First-principles data

When a Ga atom (bonded to 4 O; 3.56 Å from the defect) at an O vacancy with one H 2.2 Å away (charge -1; as H on metal; the missing O was bonded to 2 Ga and 1 Zn; the metals nearest to the vacant site are Ga at 1.6 Å, Ga at 1.7 Å, Zn at 2.4 Å, Ga at 3.0 Å and Ga at 3.1 Å) in amorphous ternary oxide containing gallium and zinc in a mole ratio of 5 to 1 is calculated with r2SCAN (remark: not checked against measurements; a learned potential made the glass; metals trap two of the electrons; without the cell's charged background, about 0.2 eV higher per unit of positive charge; with the core hole its sign may differ), the Ga 1s binding energy shift in the initial-state approximation, relative to the Ga mean in the pristine film is -0.23 eV and the initial-state contribution to the Ga 1s binding energy shift, referenced to the same atom with no defect present is -0.10 eV.